{"formula": "bare anatase TiO2(101)", "case": "surface Ti atom (bonded to 5 O, and to Cl of the adsorbate; 0.8 Å below the adsorbate-free surface's top heavy atom; one of 2 alike) beside intact adsorbed SiH2Cl2, coverage 0.86 per nm²", "xc": "HSE06 ΔSCF on r2SCAN+rVV10 geometries", "remark": "its lab check passed, but had no case like this; its calibration, in a metal, may not carry over; at best metastable, as a reacted form is lower; less sure for a transition metal in a compound", "core-level Ti 2p3/2 binding energy (from the vacuum level of the adsorbate-free surface, calibrated to one measured line) [eV]": 463.53}